Calculated properties

Co5Pd (space group P-3m1, no. 164) by r2SCAN meta-GGA -> volume 11.6 Å³/atom
zinc blende GaBi (space group F-43m, no. 216) by HSE06 hybrid DFT -> computed band gap 0.00 eV